First-principles data

TaGa<sub>3</sub> in I4/mmm, (001) biaxial strain, ε = +2% by PBE (remark: without LO-TO splitting) => highest zone-center phonon 189 cm⁻¹